Computed values

## tetragonal Ca3NbPd12 [P4/mmm]
r²SCAN results
R(450 nm): 49 %
R(550 nm): 53 %
R(633 nm): 58 %
R(650 nm): 57 %